Within r²SCAN+rVV10 with HSE06 band edges, Pm3̄m HoTl(110) on an I4/mmm Ba₂HfS₄(001) substrate (remark: this method failed a lab check: a barrier's change between two metals on one substrate; 4f levels left out) is found to have an electron Schottky barrier of -0.992 eV and a hole Schottky barrier of 2.61 eV.
the Fm3̄m Ni(111)/F4̄3m BP(110) interface, coincidence cell 3 was studied in r²SCAN+rVV10 (remark: this method failed a lab check: work of separation), where its work of separation per unit area equals 3.22 J/m².
the Ge₀.₆₈₇₅Si₀.₃₁₂₅/Ge₀.₃₁₂₅Si₀.₆₈₇₅ heterojunction, pseudomorphic on Si(001) was studied in HSE06 with spin–orbit coupling, where its electron barrier from the first layer into the second layer equals -0.145 eV, its hole barrier from the first layer into the second layer equals 0.390 eV, its theoretical band gap Eg of the first layer equals 0.651 eV and its theoretical band gap Eg of the second layer equals 0.896 eV.
Within r²SCAN+rVV10, the P6₃mc MgTe(112̄0)/P6₃mc ZnO(112̄0) interface is found to have a work of separation per unit area of 0.947 J/m², a shortest distance across the interface of 1.99 angstrom and an interfacial dipole of 0.623 eV.
Within r²SCAN+rVV10 with HSE06 band edges, I4₁/amd ZrSiO₄(110) with a Pnma SrCaSi(100) overlayer is found to have a hole barrier from the film into the substrate of 5.41 eV and an electron barrier from the substrate into the film of -0.241 eV.
Within r²SCAN+rVV10, the P2₁/m Zn₃Mo₂O₉(101)/P4₂/mnm TiO₂(110) interface is found to have a work of separation per unit area of 0.925 J/m², a shortest distance across the interface of 1.80 angstrom and an interfacial dipole of -0.0529 eV.
Within r²SCAN+rVV10, the C2/m CoGe(001)/Fm3̄m Cu(100) interface, coincidence cell 4 is found to have a work of separation per unit area of 2.89 J/m², a shortest distance across the interface of 2.30 angstrom and a contact potential difference V_CPD of -0.370 eV.
Within r²SCAN+rVV10, the R3̄ CaSnO₃(101̄4)/F4̄3m BP(110) interface is found to have a work of separation per unit area of 1.80 J/m², a shortest distance across the interface of 1.47 angstrom and an interfacial dipole of -1.37 eV.
Within r²SCAN+rVV10, Fm-3m Al(111) on Pbam Ti9Se2(010) is found to have a work of separation per unit area of 2.07 J/m², a shortest distance across the interface of 2.67 angstrom and a contact potential difference V_CPD of 0.128 eV.
Pnnm RuAs₂(101) with a Pnnm OsAs₂(101) overlayer was studied in r²SCAN+rVV10 with HSE06 band edges, where its hole barrier from the film into the substrate equals 0.000747 eV and its electron barrier from the substrate into the film equals 0.257 eV.
the P6₃/mmc GaS(0001)/P3̄m1 ThCu₂P₂(0001) interface was studied in r²SCAN+rVV10, where its work of separation per unit area equals 0.393 J/m², its shortest distance across the interface equals 2.57 angstrom and its interfacial dipole equals -0.404 eV.
the P6₃/mmc Cr₂AlC(0001)/R3̄m Bi₂Te₃(0001) interface was studied in r²SCAN+rVV10 (remark: this method failed a lab check: work of separation), where its work of separation per unit area equals 2.42 J/m².
Within r²SCAN+rVV10, R-3m Sb2Te2Se(0001) on P-3m1 CaMg2N2(0001) is found to have a work of separation per unit area of 0.474 J/m², a shortest distance across the interface of 3.01 angstrom and an interfacial dipole of 0.635 eV.
Within r²SCAN+rVV10, the P6₃/mmc WB₂(0001)/I4̄2d CuAlSe₂(110) interface (remark: this method failed a lab check: work of separation) is found to have a work of separation per unit area of 2.43 J/m².
Within DFT (r2SCAN), FeNi₃S₄ [P4̄3m] is found to have a largest atomic magnetic moment of 2.26 μ_B, a saturation magnetization of 0.01 T, a Fermi-level spin polarization magnitude of 69 % and a ferromagnetic stabilization energy relative to the lowest competing magnetic order of 16 meV per magnetic atom.
the R3̄m NaTlO₂(101̄4)/C2/m In₂Ge₂O₇(010) interface was studied in r²SCAN+rVV10, where its work of separation per unit area equals 1.19 J/m², its shortest distance across the interface equals 2.11 angstrom and its interfacial dipole equals -1.33 eV.